{"compound": "Cs2NaRhH6", "space_group": "P-3m1", "method": "r2SCAN meta-GGA", "bulk modulus [GPa]": 12}
{"compound": "CsNa2BO3", "space_group": "Pmmn", "method": "r2SCAN meta-GGA", "bulk modulus [GPa]": 54}
{"compound": "tricalcium tungstate", "space_group": "R-3", "method": "r2SCAN meta-GGA", "bulk modulus [GPa]": 119}
{"compound": "Mn5Ga", "space_group": "Cmmm", "method": "r2SCAN meta-GGA", "bulk modulus [GPa]": 83}